DFT results

crystal & space group & case & experiment & theory & remark & surface energy [J/m2] \\
\hline
(110)-oriented rock-salt magnesium selenide surface & - & 7.8-Å-thick slab & - & PBEsol & doubtful: it includes the strain energy of another functional's geometry & 0.88 \\
(100)-oriented TiPtSi$_{2}$ surface & Pmn2$_{1}$ & 5.3-Å-thick slab & - & PBEsol & - & 1.94 \\
(10$\bar{1}$0)-oriented Pd$_{6}$GeSi$_{2}$ surface & P$\bar{6}$2m & 17.0-Å-thick slab & - & PBEsol & - & 1.70 \\
beta-Ge3N4 & P63/m & (0001) surface, 7.7 Å film & - & PET-MAD-S 1.6 (machine-learned potential) & - & 2.27 \\
(100)-oriented WMo surface & Cmmm & 4.7-Å-thick slab & - & PET-OMat-S (machine-learned potential) & - & 3.54 \\
(111)-oriented AuIn$_{2}$ surface & Fm$\bar{3}$m & 11.3-Å-thick slab & - & PBE+D3(BJ) & doubtful: it includes the strain energy of another functional's geometry & 0.83 \\
(11$\bar{2}$0)-oriented Cd$_{2}$AsCl surface & P3m1 & 6.7-Å-thick slab & - & PBE & - & 0.14 \\
(100)-oriented MnGaGe surface & P4/nmm & 5.9-Å-thick slab & - & PBEsol & doubtful: it includes the strain energy of another functional's geometry & 1.49 \\
(100)-oriented In$_{2}$AlAs$_{3}$ surface & I$\bar{4}$m2 & 6.4-Å-thick slab & - & PET-MAD-S 1.6 (machine-learned potential) & - & 0.71 \\
(001)-oriented orthorhombic iron ditelluride surface & - & 9.7-Å-thick slab & - & SevenNet-l3i5 (machine-learned potential) & - & 0.63 \\
(100)-oriented Hf$_{3}$ZrN$_{4}$ surface & Imm2 & 6.3-Å-thick slab & - & PBE & - & 2.40 \\
(11$\bar{2}$0)-oriented CuGaAsBr surface & R3m & 8.1-Å-thick slab & - & PBE+D4 & doubtful: it includes the strain energy of another functional's geometry & 0.52 \\
Ga3AsSb2 & P3m1 & (11-20) surface, 6.4 Å film & - & PET-OMat-S (machine-learned potential) & - & 0.46 \\
(010)-oriented In$_{2}$GaAsP$_{2}$ surface & Cc & 6.2-Å-thick slab & - & PET-MAD-S 1.6 (machine-learned potential) & - & 0.72 \\
TiO2 & Pnma & (001) surface, 9.0 Å film & TiO2 (rutile, P42/mnm): mean surface energy 2.2 J/m² (surface enthalpy) & PBE & - & 0.73 \\
(110)-oriented TaWO$_{4}$ surface & I4$_{1}$md & 4.9-Å-thick slab & - & PBEsol & - & 1.64 \\
(100)-oriented LuNi$_{2}$Ge$_{2}$ surface & I4/mmm & 8.1-Å-thick slab & - & AM05 & doubtful: it includes the strain energy of another functional's geometry & 1.65 \\
(11$\bar{2}$0)-oriented Ga$_{3}$AlP$_{3}$As surface & R3m & 9.7-Å-thick slab & - & PET-OMAD-S (machine-learned potential) & - & 0.83 \\
purple plague (AuAl$_{2}$) & - & (111) surface, 13.9-Å-thick slab & - & EAM (force field) & - & 0.70 \\
Ga3Al2P5 & Cm & (010) surface, 5.7 Å film & - & PBE & doubtful: it includes the strain energy of another functional's geometry & 0.85 \\
(100)-oriented CdHgSe$_{2}$ surface & Pmn2$_{1}$ & 11.0-Å-thick slab & - & Stillinger-Weber (force field) & - & 0.66 \\
cubic SrF2 & Fm-3m & (111) surface, 6.6 Å film & surface energy 0.42 J/m² (single crystal, (111) face, cleavage) & PET-MAD-S 1.6 (machine-learned potential) & - & 0.45 \\
(010)-oriented Pt$_{2}$GeSi surface & Pmc2$_{1}$ & 18.2-Å-thick slab & - & PBE & - & 1.59 \\
(100)-oriented Zr$_{2}$SnSiO$_{8}$ surface & I$\bar{4}$m2 & 10.2-Å-thick slab & - & r2SCAN & doubtful: it includes the strain energy of another functional's geometry & 0.81 \\